Computed values

Compound; Symmetry; System; Theory; Remark; Result
amorphous In-Ga-Zn oxide (In:Ga:Zn = 3:1:1); -; O atom (bonded to 2 Ga and 1 Zn at 1.84 to 1.96 Å), defect-free, quenched sample 6; LAK on r²SCAN geometries; "such values missed their lab check; a learned potential made the glass"; quadrupole coupling C_Q of ¹⁷O 5.64 MHz
reaction SiH3CH3* → CH3* + SiH3* on Co/Si-terminated CoSi(100) precovered with 3.4 CO per nm²; -; 1.17 nm² cell; optB88-vdW//rev-vdW-DF2; not checked against measurements; reaction energy (each species adsorbed separately) -0.08 eV
interstitial gallium near the interface between amorphous SiO2 and amorphous InGaZnO4 in model 2; -; 2.3 Å into the amorphous SiO2 from interface 2, bonded to 5 O at charge +3, bonded to 1 O at charge +1, Fermi level at the VBM of amorphous InGaZnO4, against α-Ga; DFT-r2SCAN; "one site in one model; not checked against measurements"; formation energy (charge +1) -1.50 eV
beta-Ga2O3; C2/m; Ca on Ga's site next to Zr on Ga's site, charge 0, on the Ga site with 6 O at 1.94 to 2.07 Å, atom: O with 2 Ga at 1.85 to 2.01 Å, 1 Zr at 2.11 Å and 1 Ca at 2.35 Å, 2.1 Å from the defect; r²SCAN ΔSCF; such values missed their lab check; "core-level O 1s binding-energy shift (relative to the same site in the perfect crystal) -0.14 eV; core-level O 1s binding-energy shift (relative to the mean over O's sites in the perfect crystal) -0.04 eV; initial-state part of the O 1s shift (relative to the same site in the perfect crystal) -0.25 eV; final-state (screening) part of the O 1s shift (relative to the same site in the perfect crystal) 0.11 eV"